[r2SCAN+rVV10] Rb₄SrCl₆ (R3̄c): total magnetic moment per atom = 0.00 μB per atom
[r2SCAN] TmNi₄As₂ (P4₂/mnm) (remark: 4f moments left out): total magnetic moment per atom = 0.00 μB per atom
[HSE06+D3] NaBiTe₂ (R3̄m): total magnetic moment per atom = 0.00 μB per atom
[r2SCAN+rVV10] Y₅SnS₄ (I4/m): total magnetic moment per atom = 0.00 μB per atom
[r2SCAN] NiFeV₄O₁₂ (P2/m) (remark: the magnetic order is undecided): total magnetic moment per atom = 0.33 μB per atom
[r2SCAN+rVV10] WSb₂O₆ (C2/m): total magnetic moment per atom = 0.00 μB per atom
[HSE06+D3] Cu2Ga2Te3Se (C2): total magnetic moment per atom = 0.00 μB per atom
[r2SCAN+rVV10] TlAuTe₃ (P2₁/m): total magnetic moment per atom = 0.00 μB per atom
[r2SCANh] ZrSi₂₆C₂₇ (F4̄3m): total magnetic moment per atom = 0.00 μB per atom
[HSE06] NdVO₃ (Pnma) (remark: 4f moments left out): total magnetic moment per atom = 0.00 μB per atom
[HSE06] Mg₄GeS₆ (Cc): total magnetic moment per atom = 0.00 μB per atom
[PBE0] Li₁₀Zn₄O₉ (P4₂/nmc): total magnetic moment per atom = 0.00 μB per atom
[PBEsol] LaIr₅ (P6/mmm): total magnetic moment per atom = 0.00 μB per atom
[r2SCAN+rVV10] CdIn₂F₄ (I4/mmm): total magnetic moment per atom = 0.00 μB per atom
[r2SCAN] Sc₂ZrN (Immm): total magnetic moment per atom = 0.00 μB per atom
[r2SCAN] gamma-FeSi₂: total magnetic moment per atom = 0.00 μB per atom